First-principles data

| Crystal | Case | Theory | Remark | Smallest bond length d(N–Al) [Å] | Longest N–Al bond [Å] | d(N–Ga_ads) [Å] |
|---|---|---|---|---|---|---|
| clean AlN(10-10) | surface N atom (bonded to 3 Al, and to Ga of the adsorbate; 0.1 Å above the adsorbate-free surface's top heavy atom; one of 2 alike) beside reacted GaMe3 (split into CH3Ga (on Al and N) and 2 × CH3 (on Al)), coverage 1.08 per nm² | r2SCAN+rVV10 | other products may be lower | 1.87 | 1.94 | 1.96 |